Calculated properties

Q: What does DFT (PBEsol) give for Ni3Ba2 (P-3m1, #164) (remark: without LO-TO splitting)?
A: The highest zone-center phonon frequency is 248 cm-1.

Q: What does DFT (PBEsol) give for InPO4 (C2221)?
A: The formation energy is -2.02 eV/atom.

Q: What does AM05 give for Al2CoY (Cmcm, #63) (ε_[100] = +1.5%, uniaxial)?
A: The density of states within about 0.2 eV of the Fermi level is 0.746 states/eV per atom, the energy relative to the unstrained cell is 1.153 meV/atom and the uniaxial stress, positive in tension is 1.530 GPa.

Task: estimate the DFT (LDA) result for Zr2CB (P4mm, #99).
Answer: density of states within about 0.4 eV of the Fermi level 0.388 states/eV per atom

Q: What does r2SCAN+SOC give for In3Cu4Au (Pmm2, #25)?
A: The density of states within about 0.4 eV of the Fermi level is 0.385 states/eV per atom.

Q: What does PET-OMAD-S (machine-learned potential) give for TiAl7 (P2/m)?
A: The formation energy is -0.13 eV/atom.

Task: estimate the r2SCAN+D3(BJ) result for Ti3Se2S4 (C2/m, #12).
Answer: volume 20.1 Å³/atom

Q: What does DFT (PBEsol) give for AgYTe2 (P2/m, #10)?
A: The mean electron effective mass is 0.27 m_e.